Computed values

compound	case	functional	remark	distance from the sheet's mid-plane [Å]
one Hf atom on free-standing monolayer 1H-MoS2 with three empty S columns about one ring	where it lands	r²SCAN+rVV10	this method missed its lab check	1.72